Within DFT (r2SCAN), Ba2Sb2O7 (Imma) is found to have a static permittivity of 15.4.

CdZn4S2Se3 (R3m) was studied in DFT-PBEsol (remark: doubtful), where its static permittivity equals 10.1.

Within DFT (r2SCAN), Ag₂LiRhH₆ (No. 164) is found to have a static permittivity of 10.6.

Within BLYP, K₂HfH₆ (No. 189) (+1.5% biaxial strain parallel to (0001)) is found to have a static permittivity of 8.2.